* Al [Fm-3m], randomly placed Zr atoms on Al sites, 2.9 per 100 lattice sites: GGA-PBEsol typical Zr–Zr nearest-neighbor distance 4.50 Å, typical interatomic distance from zirconium to the closest aluminum atom 2.84 Å, typical Al–Al nearest-neighbor distance 2.82 Å